First-principles data

Q: What does DFT (PBEsol) give for dicobalt silicide (space group P$\bar{6}$2m, hexagonal)?
A: The lowest optical phonon at the zone centre (negative if imaginary) is 108.3 cm⁻¹.

Task: estimate the DFT (PBEsol) result for stannic oxide (space group I$\bar{4}$, tetragonal).
Answer: lowest optical phonon at the zone centre (negative if imaginary) 32.14 cm⁻¹

Task: estimate the PET-OMat-S (machine-learned potential) result for K2BeGeTe4 (space group I-4).
Answer: lowest optical phonon at the zone centre (negative if imaginary) 36.15 cm⁻¹

Task: estimate the PET-OMAD-S (machine-learned potential) result for V5Ru (space group Cmmm) (+1.5% biaxial strain in the (100) plane, other dimensions held).
Answer: lowest optical phonon at the zone centre (negative if imaginary) 201.6 cm⁻¹

Q: What does r2SCAN meta-GGA give for Pb$_3$Se$_4$Sn$_2$Te (space group R3m, rhombohedral) (+6.75% shear deformation between [0001] and [1$\bar{1}$00])?
A: The lowest optical phonon at the zone centre (negative if imaginary) is 25.87 cm⁻¹.

Task: estimate the r2SCAN meta-GGA result for Ba$_2$LaO$_6$Ru (space group R$\bar{3}$, rhombohedral) ([11$\bar{2}$0] axis strained uniaxially by +1%) (remark: not the ground state).
Answer: lowest optical phonon at the zone centre (negative if imaginary) 36.62 cm⁻¹

Q: What does SevenNet-0+D3(BJ) (machine-learned potential) give for GeHfPd (space group F$\bar{4}$3m, cubic)?
A: The lowest optical phonon at the zone centre (negative if imaginary) is 146.2 cm⁻¹.

Q: What does SevenNet-l3i5 (machine-learned potential) give for purple plague (AuAl$_2$) (under biaxial strain of +2.4% in the (001) plane, other dimensions fixed)?
A: The lowest optical phonon at the zone centre (negative if imaginary) is 167.5 cm⁻¹.

Q: What does PET-OMat-S (machine-learned potential) give for ordered CdPbP$_{1.5}$Sb$_{0.5}$ (space group C2, monoclinic)?
A: The lowest optical phonon at the zone centre (negative if imaginary) is 39.69 cm⁻¹.

Task: estimate the DFT (PBEsol) result for velikite (Cu$_2$HgS$_4$Sn).
Answer: lowest optical phonon at the zone centre (negative if imaginary) 45.15 cm⁻¹

Q: What does r2SCAN+rVV10 give for Sn2TiS6 (space group C2/m) (on the lattice of Sn2TiSe6)?
A: The lowest optical phonon at the zone centre (negative if imaginary) is -129.6 cm⁻¹.

Task: estimate the HSE06 hybrid DFT result for V5Mo (space group P-3m1).
Answer: lowest optical phonon at the zone centre (negative if imaginary) 139.4 cm⁻¹

Q: What does DFT (PBEsol) give for Al$_{10}$TiW (space group P312, trigonal)?
A: The lowest optical phonon at the zone centre (negative if imaginary) is 124.8 cm⁻¹, the resistivity from phonons at 300 K (in the basal plane) is 44.74 μΩ cm, the resistivity from phonons at 300 K (along c) is 87.51 μΩ cm, the electron-phonon coupling constant λ is 0.464 and the electrons' mean free path at 300 K is 4.675 nm.

Task: estimate the DFT (PBEsol) result for C$_3$Ga$_5$N (space group P6$_3$mc, hexagonal) (using the Al$_5$C$_3$N cell parameters).
Answer: lowest optical phonon at the zone centre (negative if imaginary) 50.01 cm⁻¹

Task: estimate the r2SCAN meta-GGA result for Y2O2Te (space group I4/mmm).
Answer: lowest optical phonon at the zone centre (negative if imaginary) 66.38 cm⁻¹

Task: estimate the DFT (PBEsol) result for AuMg$_3$Pt$_2$ (space group P4/mmm, tetragonal) (-1.5% equibiaxial strain in (110)).
Answer: lowest optical phonon at the zone centre (negative if imaginary) 61.84 cm⁻¹

Task: estimate the DFT (PBEsol) result for ordered Ca$_2$CdSb$_{0.5}$As$_{0.5}$Bi (space group Cm, monoclinic) (using the Ca$_4$Zn$_2$SbAsBi$_2$ cell parameters).
Answer: lowest optical phonon at the zone centre (negative if imaginary) 38.59 cm⁻¹

Q: What does r2SCAN meta-GGA give for ordered Ga$_{0.2}$Al$_{0.8}$N (space group I4/m, tetragonal) ([001] axis strained uniaxially by +1%)?
A: The lowest optical phonon at the zone centre (negative if imaginary) is 254.7 cm⁻¹, the mean lattice thermal conductivity at 300 K is 28.07 W/(m K), the lattice thermal conductivity across the c axis at 300 K is 28.77 W/(m K), the lattice thermal conductivity along the c axis at 300 K is 26.67 W/(m K) and the mean lattice thermal conductivity at 300 K with a single isotope of each element is 28.25 W/(m K).

Task: estimate the HSE06 hybrid DFT result for ordered LiMg$_{0.5}$Zn$_{0.5}$Bi (space group P$\bar{4}$m2, tetragonal).
Answer: lowest optical phonon at the zone centre (negative if imaginary) 44.51 cm⁻¹

Task: estimate the DFT (PBEsol) result for CuMn$_4$Pd$_3$ (space group P4/mmm, tetragonal) (remark: not the ground state).
Answer: lowest optical phonon at the zone centre (negative if imaginary) 76.71 cm⁻¹

Task: estimate the r2SCAN meta-GGA result for BaSiN2 (space group I-42d).
Answer: lowest optical phonon at the zone centre (negative if imaginary) 82.52 cm⁻¹

Q: What does HSE06 hybrid DFT give for BiCdIS$_2$ (space group C2/m, monoclinic) (using the MgBiS$_2$I cell parameters)?
A: The lowest optical phonon at the zone centre (negative if imaginary) is 33.51 cm⁻¹.

Task: estimate the DFT (PBEsol) result for Mo3Al2 (space group P4/mbm).
Answer: lowest optical phonon at the zone centre (negative if imaginary) 64.43 cm⁻¹

Task: estimate the HSE03 result for CuNi$_2$Ru (space group P$\bar{6}$m2, hexagonal).
Answer: lowest optical phonon at the zone centre (negative if imaginary) 91.11 cm⁻¹